Simulation summary

| Crystal | Symmetry | Theory | Remark | Formation energy [eV/atom] |
|---|---|---|---|---|
| Sc$_{2}$Sb$_{2}$S$_{3}$Te$_{3}$ | No. 6 | DFT (LDA) | doubtful: it includes the strain energy of another functional's geometry | -0.91 |
| Mg$_{5}$In$_{6}$Ga | No. 71 | DFT-HSE06 | doubtful: it includes the strain energy of another functional's geometry | -0.09 |
| Bi2AsS | R-3m | DFT-HSE06 | doubtful: it includes the strain energy of another functional's geometry | 0.00 |
| Ti$_{2}$MoFe | No. 123 | optPBE-vdW | doubtful: it includes the strain energy of another functional's geometry | -0.22 |
| PuTa2Rh9 | P-3m1 | DFT-r2SCAN | - | -0.59 |
| BaCuSeF | P4/nmm | r2SCAN+SOC | doubtful: it includes the strain energy of another functional's geometry | -2.25 |
| La$_{3}$YRu$_{4}$Pb$_{4}$Si$_{4}$ | No. 8 | DFT-r2SCAN | - | -0.73 |
| CuSn$_{4}$ | No. 68 | PET-OMAD-S (machine-learned potential) | - | -0.01 |
| K2Sn3Te5 | C2/m | r2SCAN+SOC | doubtful: it includes the strain energy of another functional's geometry | -0.58 |
| Ag$_{2}$Cu$_{5}$ | No. 139 | DFT (LDA) | doubtful: it includes the strain energy of another functional's geometry | 0.06 |
| Cr$_{3}$Pt$_{2}$Au$_{3}$ | No. 65 | DFT-PBEsol | not the ground state; doubtful: it relaxed to a cell whose proportions differ from the given one's by over 8% | 0.14 |
| PtCo2NiGe4 | Pm | PET-OMat-S (machine-learned potential) | - | -0.30 |
| YZr$_{4}$Ru$_{5}$ | No. 123 | DFT-PBEsol | - | -0.58 |
| La2Cu2Al3Ga3 | C2 | DFT-PBEsol | - | -0.56 |
| Hf$_{3}$AuGa$_{3}$ | No. 12 | SCAN+rVV10 | doubtful: it includes the strain energy of another functional's geometry | -0.64 |
| ordered K$_{2.5}$Li$_{0.5}$Sb | No. 166 | optB86b-vdW | - | -0.47 |